Task: estimate the r2SCAN result for substitutional Ti on the Al site at the metastable variant of the Σ5 (310)[001] symmetric tilt grain boundary in θ-CuAl₂ (substituting for Al 1.1 Å from the boundary plane, one solute atom per 0.91 nm²) (remark: not checked against measurements).
Answer: solute segregation energy, referenced to a substitutional site in bulk CuAl₂ (negative values favour segregation) -0.30 eV